[r²SCAN] rhombohedral GaInSc2O6 (R-3): ScInO3–ScGaO3 mixing energy (R-3 endmembers as reference) = 4.703 meV per atom